First-principles data

compound  symmetry  system  functional  electronic density of states near the Fermi level (within about 0.2 eV) [states/eV per atom]  strain-induced change in total energy [meV per atom]  mean in-plane stress (negative in compression) [GPa]
Ta3Pd2  I4/mmm  +3% biaxial strain in the (100) plane  r2SCAN  0.678  9.084  2.109